First-principles data

| crystal | system | method | remark | spin-up minus spin-down s-electron count in the atomic PAW sphere [electrons] | p contribution to the atom's net spin in its projector augmented-wave (PAW) sphere [electrons] |
|---|---|---|---|---|---|
| amorphous InGaZnO4 | O atom (neighbours Ga at 1.83 Å (which has 4 O), Ga at 1.85 Å (3 O), Zn at 2.09 Å (5 O); 3.67 Å from the defect) at an O vacancy (charge +1; the missing O was bonded to 1 In and 3 Ga; nearest metals Ga at 2.0 Å, Ga at 2.3 Å, Ga at 2.4 Å, In at 2.5 Å and Ga at 3.7 Å) | HSE06 on r2SCAN geometries | a learned potential made the glass; it may ionize in a larger cell; this form is never the stable one in HSE06 | 0.006 | 0.041 |